First-principles data

Formula & Symmetry & System & Theory & Remark & Result \\
\hline
Ti-site Pd in amorphous Ti$_{47}$N$_{33}$O$_{20}$ & - & averaged over sites & r²SCAN & a learned potential made the glass & q$_{Bader}$(Pd) -0.12 e; QTAIM atomic volume of Pd 16.5 Å³; magnetic moment of Pd 0 μ_B; nearest-neighbour distance from Pd 2.08 Å \\
Pd atom dissolved interstitially in amorphous Zr$_{41}$Si$_{11}$N$_{48}$ & - & relaxation started from the biggest holes in the network, averaged over sites & r²SCAN & a learned potential made the glass & Bader charge of Pd at the saddle point of the lowest-barrier hop -0.52 e; QTAIM atomic volume of Pd at the saddle point of the hop with the smallest migration barrier 21.6 Å³; Pd magnetic moment at the saddle point of the easiest hop 0 μ_B; d$_{NN}$(Pd) at the saddle point of the lowest-barrier hop 2.23 Å \\
dinickel silicide & #62 & single additional Pd atom, on a Ni site, having kicked out the Ni atom & r²SCAN & - & Pd Bader charge -0.44 e; local magnetic moment on Pd 0 μ_B; relaxation volume ΔV$_{rel}$ 22.8 Å³; shortest palladium-silicon distance 2.41 Å; shortest palladium-nickel distance 2.64 Å \\
an extra Pd atom in amorphous W50Si20N30 & - & relaxed from the largest voids, mean over sites & r²SCAN & a learned potential made the glass & QTAIM charge of Pd at the equilibrium position -0.68 e; Bader atomic volume of Pd in the relaxed resting position 16.9 Å³; magnetic moment of Pd at rest 0 μ_B; nearest-neighbour distance from Pd at its equilibrium position 2.35 Å \\